Calculated properties

r²SCAN+rVV10 gives Al0.67Sc0.33N (wurtzite), B content 8.33% of cation sites ((0001)-oriented film at 0% epitaxial strain, biaxial, one Al28Sc16B4N48 special quasirandom structure, uniform switching through the hexagonal layered (h-BN-type) phase) (remark: this method missed its lab check; real films switch at far lower fields) a homogeneous-switching coercive field from the path's steepest slope, forward of 24.2 MV/cm and an intrinsic coercive field from the maximum slope of the switching path, backward of 29.3 MV/cm.